| formula | case | functional | remark | result |
|---|---|---|---|---|
| OH-terminated α-cristobalite SiO2(101) with 4.9 OH nm⁻² as single silanols | reaction OH* + phenol → OPh* + H2O (surface group's replacement), 1.63 nm² cell | RPBE//r2SCAN+rVV10 | not checked against measurements | reactant adsorption energy (negative if bound) -0.22 eV; reaction energy from separated reactants to separated products 0.34 eV; reaction energy from separated reactants to separated products at the most favorable site found 0.30 eV; net energy change for adsorption plus surface reaction, starting from separated reactants and excluding product desorption 0.25 eV; volatile by-product desorption energy 0.09 eV |
| Cl/Ge(110) | reaction GeCl2(g) + Cl* → GeCl3* (insertion in a surface bond) at a surface Ge atom, 1.36 nm² cell | ωB97M-V//r2SCAN+rVV10 with a CCSD(T) cluster correction | not checked against measurements; includes the strain of a crowded layer | adsorption energy before reaction (negative if bound) -0.44 eV; product energy referenced to the separated reactants 0.57 eV |
| Si(100)-2×1 slab with the dangling bond of every dimer atom saturated by one H | reaction Si-H* + AlMe2Cl → Si-Me* + AlHMeCl (ligand's swap with surface hydrogen), 1.18 nm² cell | rev-vdW-DF2//r2SCAN+rVV10 | not checked against measurements | reactant adsorption energy (negative if bound) -0.58 eV; reaction energy from separated reactants to separated products 0.01 eV; net energy change for adsorption plus surface reaction, starting from separated reactants and excluding product desorption -0.45 eV; volatile by-product desorption energy 0.46 eV |